With PBE0-D3(BJ) on r2SCAN+rVV10 geometries, we obtain for the reaction Si-C + HF → Si-F + H-C of one molecule with one Si-C bond in a-SiCN:H (39 at.% H, Si36N22C28H54) (attack on one representative Si center with 1 H, 1 N and 2 C neighbors, breaking its 1.85 Å bond to C with 1 H and 3 Si neighbors at 106°, 110° and 116° to that bond) (remark: the same calculation in r2SCAN+rVV10 missed its lab check on reaction energies; the glass is a bond-switching model) a reaction energy (from the free gas and the empty glass, negative if favourable) of 0.27 eV. Calculations on interstitial N at the asymmetric 52.2° grain boundary (3 -4 0)/(2 -11 10) (Σ75) in fcc Cu (site ranked 1 of 90 from the most stable by a learned potential, 1.04 solute atoms per nm²) with RPBE (remark: not checked against measurements) yield a segregation energy from its most stable site in bulk Cu (negative if bound) of -0.58 eV. With ωB97M-V//ωB97X-D3(BJ), we obtain for the gas-phase dissociation LaCl2(OiPr)⁻ → LaCl(OiPr)⁻ + Cl (remark: not checked against measurements) a dissociation energy at 0 K of 5.37 eV. With ωB97M-V//ωB97X-D3(BJ), we obtain for the gas-phase dissociative ionization e⁻ + CoCl2(NCMe) → CoCl2 + MeCN⁺ + 2 e⁻ (NCMe: acetonitrile) (remark: not checked against measurements) a thermochemical threshold energy at 0 K of 12.71 eV. Calculations on H interstitial near the Si3N4–Si(001) interface (4.3 Å inside a-Si3N4 from interface 2, coordinated by 1 N (q = +1) or 1 Si (q = -1)) with TASK (remark: one site in one model; one charge is only metastable; the same calculation in HSE06 missed its lab check) yield a transition level above valence band of Si (+1/0) of 2.54 eV and a transition level above valence band of Si (0/-1) of -1.14 eV. Calculations on a single Mo adatom on one layer of pseudomorphic Co on Rh(111) with transition-state theory on PBEsol (remark: not checked against measurements; the adatom is metastable, as it's lower once it enters or rearranges the surface; it's partly embedded in the top layer; the added element's arrangement is assumed; the prefactor is assumed, and may be tenfold off) yield a rate per path of exchange with a surface atom (25 °C) of 14000 s⁻¹, a rate per path of exchange with a surface atom (100 °C) of 690000 s⁻¹, a rate per path of exchange with a surface atom (250 °C) of 5.7e+07 s⁻¹ and a rate per path of exchange with a surface atom (400 °C) of 6.6e+08 s⁻¹. With scalar-relativistic LDA, we obtain for an isolated neutral Kr–Sb atom pair (lowest-lying state found, measured from the free-atom dissociation limit) (remark: not checked against measurements) an interaction energy (3.5 Å apart) of -0.034 eV and an interaction energy (3.75 Å apart) of -0.053 eV. Calculations on polar orthorhombic (Pca21) ZrO2 with Sr on 3.12% of the cation sites and compensating vacancies on 1.56% of the O sites ((001) film at -1% biaxial strain, one quasi-random Zr31SrO63 cell, uniform polarization reversal through the tetragonal structure) with r2SCAN meta-GGA (remark: the same calculation in r2SCAN+rVV10 missed its lab check; real films switch at far lower fields) yield an intrinsic coercive field from the path's steepest slope (forward) of 8.4 MV/cm and an intrinsic coercive field from the path's steepest slope (backward) of 4.4 MV/cm. Calculations on the first transition state in the aqueous cleavage of the Ge-N bond of Ge(OH)3-NH2 (a cluster model of the oxidised surface of a nitride of Ge) by HCl (3 further explicit waters, etchant at 1 mol/L, its parts already together, associative path; at this point: Ge-Cl forms) with ωB97M-V/SMD//B3LYP-D4 yield a Ge-N Wiberg bond order (bond to the leaving group) of 0.55, an intrinsic atomic orbital charge on the central Ge of 1.70 e, an intrinsic atomic orbital charge on the leaving N of -0.75 e and a Ge-Cl Wiberg bond order (forming bond) of 0.21. Calculations on interstitial Cl in TiSi2 [Cmcm] with r2SCAN + defect scattering theory (remark: not checked against measurements; a host atom left its site as it relaxed) yield a residual resistivity in the dilute limit (averaged over directions) of 72.4 μΩ cm per at.%, a residual resistivity in the dilute limit (along a) of 45.4 μΩ cm per at.%, a residual resistivity in the dilute limit (along b) of 123 μΩ cm per at.% and a residual resistivity in the dilute limit (along c) of 48.9 μΩ cm per at.%. With HSE06 on r2SCAN geometries, we obtain for interstitial sodium at a coherent (111) twin boundary in zinc monoselenide [F-43m, No. 216] (rotational twin, defect charge q = +1) (remark: not checked against measurements) a segregation energy (on the lowest site in the fault, negative if bound, from the side of the polar fault on which the guest's energy is lower) of -0.319 eV. Calculations on the band of the scissor of NH2 bonded to Si (2 modes per cell) at the reacting site after the step N-H* + SiMe3(NMe2) → N-SiMe3* + HNMe2 on fully passivated Si(100)-2×1 with one NH2 on each dimer atom along one side of the row and one H on each along the other (slab model with a cell area of 1.2 nm²) with rev-vdW-DF2 (remark: the product may have lower forms) yield a harmonic wavenumber (intensity-weighted mean) of 1525 cm-1.